GGA-PBEsol predicts that Ga<sub>2</sub>TaSbO<sub>8</sub> (Cmmm) has a formation enthalpy of -2.08 eV per atom.